Simulation summary

With r²SCAN, we obtain for Sn on Si's site in beta-Si3N4 in P63/m (charge -2) (remark: such values missed their lab check) a N 1s binding-energy shift from the defect-free crystal in the initial-state approximation (average of 3 atoms 1.8 Å from the defect center) of -1.95 eV, a N 1s EB(defective) − EB(pristine) in the initial-state picture for an atom 2.7 Å from the defect centre of -3.36 eV, an average initial-state Si 2p core-level shift (CLS, binding-energy scale) from pristine bulk for 2 atoms in the shell 2.9 Å from the defect center, lower in value of the shell's 2 environments of -1.23 eV, an initial-state Si 2p core-level binding energy shift relative to the pristine crystal, averaged over 2 atoms at 2.9 Å from the defect center (higher value of 2 inequivalent site types at that distance) of -1.15 eV, a N 1s EB(defective) − EB(pristine) in the initial-state picture for an atom 2.9 Å from the defect centre of -0.68 eV and a Si 2p binding-energy shift from the defect-free crystal in the initial-state approximation (average of 2 atoms 3.0 Å from the defect center) of -1.17 eV. With one-shot HSE06 on r2SCAN+rVV10 orbitals and geometries, we obtain for a free-standing (010) film of 6 cation layers cut from polar orthorhombic (Pca21) HfO2 (polar axis c, with 2 H2O taken up on each face per 26 Å² cell) (remark: this method missed its lab check; sensitive to the arrangement of H; the k-mesh can miss a band edge) a depth of the bulk valence band maximum below the average of the two surface vacuum levels of 8.02 eV. Calculations on η2-CuAl in C2/m ((100) surface orientation, in-plane transport direction orthogonal to [010], no grain boundaries, purely diffuse surface scattering) with r2SCAN + a Boltzmann size-effect model (remark: not checked against measurements; its bulk resistivity comes from a calculation that missed its lab check) yield a resistivity of a 5 nm wide square wire at 295 K of 24.3 uOhm cm, a resistivity of a 10 nm wide square wire at 295 K of 14.4 uOhm cm and a resistivity of a 20 nm wide square wire at 295 K of 9.40 uOhm cm. Calculations on dissociative electron capture by gaseous AlClBr2 to give AlClBr⁻ and atomic bromine with ωB97M-V//ωB97X-D3(BJ) (remark: not checked against measurements) yield a thermochemical onset at 0 K of 1.69 eV. Calculations on an O atom (neighbours Ga at 1.84 Å (which has 4 O), Zn at 1.89 Å (3 O), In at 2.09 Å (4 O); 2.82 Å from the defect) at an O vacancy (charge +2; the missing O was bonded to 1 In, 1 Ga and 1 Zn; nearest metals In at 2.3 Å, Zn at 2.4 Å, Ga at 2.7 Å, Zn at 2.9 Å and Zn at 3.5 Å) in low-density amorphous InGaZnO4 (4.75 g/cm³) (1 eV broadening, energies calibrated against the measured ZnO peak) with LAK with a full core hole on r2SCAN geometries (remark: not checked against measurements; a learned potential made the glass; includes a lasting rearrangement of the glass) yield an O K-edge XANES peak height (absolute cross section, peak 1 of 3) of 1.14 Mb, a cross section at the 2nd of 3 maxima in the O K-edge NEXAFS of 0.76 Mb and an O K-edge absorption cross section at the 3rd of 3 peaks of 0.65 Mb. With PBE0-D3(BJ)//ωB97X-D3(BJ), we obtain for gaseous Ta(NH2) (name: amidotantalum) (remark: the singlet is spin-contaminated, so the true gap is probably about twice this) a singlet energy relative to the triplet (without ZPE) of 0.33 eV. Calculations on the process e⁻ + CH2NH2 → NH2 + CH2⁻ (dissociative attachment, gas phase) (parent molecule: aminomethyl radical) with r2SCAN-D4//ωB97X-D3(BJ) (remark: not checked against measurements) yield a thermochemical onset at 0 K of 3.62 eV. Calculations on Ru at the Σ17 (530)[001] symmetric tilt grain boundary in bcc Mo (substituting for Mo, 3.46 solute atoms per nm²) with r2SCAN + Landauer transport (remark: this method missed its lab check on pure metals' clean boundaries; the solute changed the boundary's structure; may not be converged) yield an increase in resistance-area product over the clean boundary of -0.066 fΩ m², an AR of 0.795 fΩ m², a mean electron reflection probability of 48.8 % and an areal Landauer conductance of 0.6140 ×10¹⁵ S/m².